Calculated properties

When the band of the O-H stretch of weakly hydrogen-bonded OH bonded to Si (the higher in wavenumber of 2 such; one mode per cell) at the reacting site before the step Hf-O-H* + HfCl4 → Hf-O-HfCl3* + HCl (earlier: HfCl4 binds at O-H and loses Cl as HCl, then H2O replaces the grafted group's Cl with OH, releasing HCl (three times)) on α-cristobalite SiO₂(101) surface with 4.9 single silanol groups per nm² (1.6 nm² per periodic cell) is calculated with r2SCAN+rVV10, the average length of the bonds undergoing the stretching vibration is 0.966 angstrom, the Cartesian spring constant between the bonded atoms along the internuclear axis is 48.3 eV/Å² and the H-bond length d(H···O) is 2.46 angstrom.

When the band of the symmetric Si-H stretch of SiH3 bonded to Si (one mode per cell) at the reacting site after the step Si2H6(g) → SiH3* + SiH3* (at neighbouring atoms of two dimers in one row (bare Si and bare Ge)) on Si(001)-(2×1) slab with the remaining surface sites passivated by hydrogen (2.4 nm² per periodic cell) is calculated with rev-vdW-DF2 (remark: the product may have lower forms), the average length of the bonds undergoing the stretching vibration is 1.498 angstrom.